Simulation summary

| Compound | Symmetry | Case | experiment | Method | Remark | Result |
|---|---|---|---|---|---|---|
| NiAu2Zn3 | P4/mmm | (101) surface, 8.6 Å film | - | r²SCAN | - | mean nearest-neighbour (NN) spacing 2.502 Å; slab thickness between the outermost nuclei 7.796 Å; shortest interatomic distance d_min 2.375 Å |
| ZnV2O4 | R3m | - | ZnV2O4 (Fd-3m): ordered moment = 0.8 μB (for V) | r²SCAN50 | - | calculated energy gap between occupied and unoccupied states 7.154 eV; maximum local spin moment 1.694 μB |
| Ge4Si5C3 | P3m1 | - | - | HSEsol | - | density of states within about 0.4 eV of the Fermi energy 0.110 states/eV per atom |
| CsNaSe | P4/nmm | point defect Se_i^{0}, vs. pure elements, 24 atoms/cell | - | SevenNet-l3i5+D3(BJ) (machine-learned potential) | - | defect formation enthalpy ΔH_f 0.59 eV |
| Ba3FeC4 | P-1 | - | - | PBEsol+DMFT | - | maximum PM-phase persistent d-shell moment 1.218 μB; largest instantaneous d-electron local moment 1.849 μB; quasiparticle mass enhancement 1/Z 3.893 |
| TaVMo(100) surface | P4/nmm | slab thickness = 4.7 Å | - | r²SCAN | - | surface energy γ 3.09 J m-2 |
| Ga2SSeTe | Cm | - | - | r²SCAN+D3(BJ)-ATM+SOC | - | hole effective mass (harmonic mean over directions) 0.703 m0 |
| Sc2CrIr5B2 | P4/mbm | point defect Ga_B, 1 out of 8 | - | HISS | - | total spin magnetic moment of the cell 11.8 μB; maximum local spin moment 3.113 μB |
| Ni2SiO4 | Fd-3m | - | - | vdW-DF-cx | - | calculated largest gap near E_F 0.766 eV; calculated energy gap between occupied and unoccupied states 0.766 eV |
| Ti2NiAl3 | P63/mmc | - | - | HSE | doubtful | net magnetization 0.50 μ_B/atom |
| ZrCoGa2(010) surface | Cmcm | slab thickness = 9.4 Å | - | GGA-PBEsol | - | surface energy γ 1.84 J m-2 |
| ordered Bi2S0.5Te0.5Se2 | Cm | - | - | r²SCANh | - | calculated band gap E_g 1.00 eV |